DFT results

1. Mg at the Σ9 (114)[1-10] symmetric tilt grain boundary in fcc Rh, one solute atom per 1.23 nm²: RPBE (remark: the same calculation in r2SCAN missed its lab check) segregation energy from a substitutional site in bulk Rh (negative if bound) (most stable site) -0.63 eV
2. Ru segregant at the Ta-terminated Rh(111)/WC-type TaN(0001) coincidence interface, substituting on the most compressed Rh site, one solute atom per 1.00 nm², matched at 16:13 surface cells, rotated by 13.9°, TaN strained by 1.5% and 1.5%: r²SCAN (remark: not checked against measurements; an idealized interface, with no sites tried inside the TaN) segregation energy from a substitutional site in bulk Rh (negative if bound) 0.11 eV